Relaxed structures from a DFT study of N on O's site next to N on O's site in ZnO (P63mc)

They can include metastable forms, forms that only their symmetry keeps from distorting, and reference structures, such as a clean host or a free molecule. Many lattices were held, and may come from another functional. Learned potentials proposed many of the starting structures, and made any amorphous part.

A supercell with the defect (2 N, 34 O and 36 Zn atoms, charge -1, net moment 1 μB), relaxed in r2SCAN:
72
Lattice="1.6177 -8.4059 -5.2115 -1.6177 8.4059 -5.2115 9.7063 0 -5.2115" pbc="T T T"
O 8.078 -0.92 -13.634
Zn 9.682 -1.882 -13.019
Zn 8.081 0.939 -13.011
O 4.864 0.945 -11.052
O 8.13 -4.676 -11.01
O 9.716 -1.865 -11.039
O 6.497 -1.823 -11.013
O 8.105 0.958 -11.034
O 6.452 3.738 -11.049
O 8.074 6.533 -11.03
Zn 6.445 -3.745 -10.452
Zn 3.228 1.869 -10.457
Zn 9.721 -3.732 -10.407
Zn 1.6 -0.928 -10.416
Zn 4.856 -0.931 -10.431
Zn 8.106 -0.912 -10.403
Zn 6.475 1.88 -10.398
Zn 4.798 4.63 -10.359
Zn 8.065 4.661 -10.402
O 3.22 -3.723 -8.476
O 3.211 1.83 -8.494
O 1.583 4.663 -8.494
O 8.091 -6.531 -8.438
O 6.491 -3.717 -8.447
O 9.71 -3.732 -8.427
O 1.596 -0.944 -8.438
O 4.85 -0.93 -8.448
O 8.105 -0.93 -8.424
O 6.492 1.85 -8.425
O -0.004 1.868 -8.436
N 4.831 4.654 -8.411
O 8.086 4.657 -8.427
Zn 4.858 -4.662 -7.895
Zn 6.472 -7.465 -7.819
Zn 1.623 -4.67 -7.829
Zn 8.082 -4.66 -7.811
Zn 3.233 -1.866 -7.833
Zn 6.471 -1.862 -7.818
Zn 9.713 -1.87 -7.796
Zn 1.615 0.926 -7.81
Zn 4.845 0.949 -7.828
Zn 8.102 0.937 -7.795
Zn 0.002 3.737 -7.803
Zn 3.228 3.724 -7.812
Zn 6.416 3.755 -7.792
Zn 1.635 6.516 -7.827
Zn 4.847 6.478 -7.795
O 3.219 -7.474 -5.856
O 1.617 -4.68 -5.85
O 4.833 -4.689 -5.919
O 3.243 -1.875 -5.852
N 3.248 3.743 -5.875
O 6.471 -1.901 -5.843
O 1.628 0.917 -5.834
O 4.88 0.889 -5.849
O 8.092 0.917 -5.818
O -0.015 3.755 -5.829
O 1.597 6.58 -5.849
Zn 3.278 1.908 -5.272
Zn 1.67 4.681 -5.271
Zn 1.613 -6.538 -5.204
Zn 3.245 -3.751 -5.245
Zn 4.867 -0.961 -5.195
Zn 8.062 -0.952 -5.188
Zn 1.634 -0.941 -5.206
Zn 0.03 1.886 -5.213
Zn 6.465 1.867 -5.211
O 3.24 1.856 -3.265
O 1.622 -0.945 -3.23
O 4.851 -0.917 -3.222
O 0.011 1.864 -3.233
Zn 1.634 0.929 -2.623

A supercell with the defect (2 N, 34 O and 36 Zn atoms, charge -1, net moment 1 μB), relaxed in HSE06:
72
Lattice="1.6177 -8.4059 -5.2115 -1.6177 8.4059 -5.2115 9.7063 0 -5.2115" pbc="T T T"
O 8.08 -0.92 -13.635
Zn 9.682 -1.884 -13.019
Zn 8.082 0.938 -13.013
O 4.863 0.945 -11.053
O 8.139 -4.679 -11.006
O 9.717 -1.865 -11.038
O 6.499 -1.813 -11.006
O 8.106 0.958 -11.034
O 6.45 3.738 -11.045
O 8.073 6.534 -11.031
Zn 6.459 -3.738 -10.458
Zn 3.228 1.865 -10.458
Zn 9.726 -3.733 -10.406
Zn 1.6 -0.929 -10.417
Zn 4.855 -0.93 -10.427
Zn 8.111 -0.911 -10.402
Zn 6.475 1.879 -10.402
Zn 4.796 4.63 -10.362
Zn 8.063 4.663 -10.403
O 3.224 -3.725 -8.476
O 3.209 1.823 -8.493
O 1.576 4.665 -8.492
O 8.091 -6.532 -8.435
O 6.489 -3.718 -8.446
O 9.707 -3.732 -8.426
O 1.596 -0.946 -8.439
O 4.848 -0.932 -8.444
O 8.103 -0.931 -8.422
O 6.491 1.846 -8.428
O -0.005 1.868 -8.438
N 4.837 4.657 -8.393
O 8.089 4.657 -8.428
Zn 4.859 -4.663 -7.893
Zn 6.471 -7.465 -7.822
Zn 1.624 -4.67 -7.833
Zn 8.08 -4.661 -7.811
Zn 3.231 -1.868 -7.834
Zn 6.47 -1.865 -7.818
Zn 9.712 -1.87 -7.798
Zn 1.611 0.923 -7.812
Zn 4.846 0.947 -7.827
Zn 8.102 0.935 -7.798
Zn -0.002 3.736 -7.804
Zn 3.217 3.718 -7.827
Zn 6.426 3.744 -7.786
Zn 1.633 6.518 -7.827
Zn 4.844 6.49 -7.787
O 3.219 -7.476 -5.856
O 1.618 -4.68 -5.852
O 4.83 -4.69 -5.911
O 3.241 -1.874 -5.851
N 3.259 3.752 -5.879
O 6.469 -1.9 -5.838
O 1.626 0.918 -5.836
O 4.881 0.892 -5.848
O 8.093 0.917 -5.819
O -0.019 3.755 -5.83
O 1.598 6.581 -5.848
Zn 3.276 1.907 -5.276
Zn 1.666 4.682 -5.274
Zn 1.614 -6.538 -5.208
Zn 3.241 -3.748 -5.245
Zn 4.864 -0.958 -5.197
Zn 8.063 -0.953 -5.188
Zn 1.633 -0.938 -5.208
Zn 0.029 1.888 -5.214
Zn 6.468 1.866 -5.208
O 3.24 1.858 -3.265
O 1.62 -0.944 -3.23
O 4.848 -0.917 -3.223
O 0.011 1.863 -3.233
Zn 1.634 0.93 -2.625

A supercell with the defect (2 N, 34 O and 36 Zn atoms, charge -1, net moment 1 μB), relaxed in PBEsol:
72
Lattice="1.6177 -8.4059 -5.2115 -1.6177 8.4059 -5.2115 9.7063 0 -5.2115" pbc="T T T"
O 8.078 -0.922 -13.634
Zn 9.686 -1.88 -13.021
Zn 8.083 0.939 -13.012
O 4.865 0.944 -11.052
O 6.453 3.737 -11.052
O 8.122 -4.674 -11.014
O 9.716 -1.865 -11.041
O 6.493 -1.83 -11.015
O 8.104 0.954 -11.036
O 8.074 6.535 -11.031
Zn 3.231 1.871 -10.457
Zn 6.433 -3.751 -10.448
Zn 9.717 -3.733 -10.41
Zn 1.6 -0.926 -10.415
Zn 4.855 -0.932 -10.431
Zn 8.103 -0.917 -10.408
Zn 6.476 1.881 -10.398
Zn 4.798 4.63 -10.355
Zn 8.064 4.662 -10.403
O 3.218 -3.72 -8.473
O 3.215 1.836 -8.494
O 1.591 4.662 -8.493
O 8.092 -6.532 -8.441
O 6.489 -3.718 -8.447
O 9.711 -3.734 -8.431
O 1.597 -0.94 -8.438
O 4.849 -0.929 -8.449
O 8.104 -0.931 -8.428
O -0.003 1.869 -8.436
O 6.494 1.851 -8.425
N 4.832 4.653 -8.419
O 8.085 4.657 -8.428
Zn 4.856 -4.664 -7.894
Zn 6.474 -7.468 -7.818
Zn 1.623 -4.671 -7.829
Zn 8.082 -4.662 -7.813
Zn 3.234 -1.863 -7.829
Zn 6.47 -1.863 -7.82
Zn 9.712 -1.871 -7.797
Zn 1.619 0.931 -7.809
Zn 8.103 0.934 -7.797
Zn 4.847 0.95 -7.826
Zn 0.006 3.74 -7.802
Zn 3.237 3.727 -7.798
Zn 6.412 3.758 -7.797
Zn 1.636 6.515 -7.827
Zn 4.849 6.468 -7.8
O 3.219 -7.472 -5.854
O 1.615 -4.678 -5.851
O 4.834 -4.688 -5.919
N 3.24 3.74 -5.871
O 3.241 -1.873 -5.85
O 6.471 -1.9 -5.846
O 1.63 0.921 -5.834
O 4.878 0.889 -5.847
O 8.092 0.918 -5.82
O -0.013 3.756 -5.828
O 1.596 6.579 -5.848
Zn 3.279 1.914 -5.268
Zn 1.674 4.682 -5.266
Zn 1.613 -6.537 -5.203
Zn 3.246 -3.75 -5.243
Zn 4.868 -0.961 -5.194
Zn 8.061 -0.952 -5.188
Zn 1.633 -0.938 -5.205
Zn 0.028 1.886 -5.214
Zn 6.464 1.868 -5.212
O 3.241 1.854 -3.262
O 1.621 -0.946 -3.23
O 4.853 -0.92 -3.221
O 0.011 1.864 -3.235
Zn 1.634 0.928 -2.62

A supercell with the defect (2 N, 34 O and 36 Zn atoms, charge -1, net moment 1 μB), relaxed in RPBE:
72
Lattice="1.6177 -8.4059 -5.2115 -1.6177 8.4059 -5.2115 9.7063 0 -5.2115" pbc="T T T"
O 8.073 -0.921 -13.629
Zn 9.681 -1.884 -13.019
Zn 8.08 0.94 -13.009
O 4.869 0.946 -11.05
O 6.447 3.739 -11.051
O 8.126 -4.673 -11.01
O 9.718 -1.863 -11.038
O 6.499 -1.824 -11.012
O 8.108 0.961 -11.031
O 8.071 6.535 -11.025
Zn 6.437 -3.747 -10.458
Zn 3.23 1.871 -10.466
Zn 9.722 -3.73 -10.405
Zn 1.596 -0.925 -10.412
Zn 4.855 -0.932 -10.433
Zn 8.11 -0.91 -10.403
Zn 6.478 1.883 -10.393
Zn 4.791 4.624 -10.354
Zn 8.057 4.662 -10.399
O 3.215 -3.718 -8.479
O 6.491 -3.713 -8.454
O 3.211 1.833 -8.5
O 1.589 4.657 -8.499
O 8.092 -6.53 -8.44
O 9.711 -3.733 -8.426
O 1.593 -0.941 -8.434
O 4.848 -0.926 -8.45
O 8.106 -0.929 -8.423
O -0.004 1.868 -8.432
O 6.497 1.852 -8.419
N 4.827 4.649 -8.416
O 8.081 4.653 -8.423
Zn 4.856 -4.662 -7.914
Zn 6.475 -7.465 -7.817
Zn 1.623 -4.671 -7.83
Zn 8.08 -4.659 -7.814
Zn 3.233 -1.861 -7.831
Zn 6.469 -1.859 -7.822
Zn 9.714 -1.871 -7.791
Zn 1.617 0.929 -7.806
Zn 8.108 0.936 -7.791
Zn 4.845 0.954 -7.83
Zn 0.005 3.739 -7.798
Zn 3.23 3.721 -7.806
Zn 6.408 3.757 -7.793
Zn 1.64 6.509 -7.828
Zn 4.848 6.466 -7.796
O 3.217 -7.473 -5.855
O 1.614 -4.68 -5.852
O 4.834 -4.69 -5.936
O 3.244 -1.874 -5.851
N 3.241 3.742 -5.875
O 6.471 -1.909 -5.847
O 1.634 0.92 -5.83
O 4.88 0.882 -5.849
O 8.091 0.915 -5.813
O -0.015 3.762 -5.823
O 1.593 6.583 -5.848
Zn 3.248 -3.754 -5.252
Zn 3.285 1.913 -5.275
Zn 1.675 4.685 -5.272
Zn 1.612 -6.537 -5.2
Zn 4.871 -0.968 -5.191
Zn 8.055 -0.955 -5.183
Zn 1.637 -0.94 -5.203
Zn 0.035 1.891 -5.214
Zn 6.462 1.868 -5.213
O 3.243 1.851 -3.269
O 1.625 -0.95 -3.227
O 4.856 -0.919 -3.217
O 0.014 1.862 -3.233
Zn 1.638 0.926 -2.623
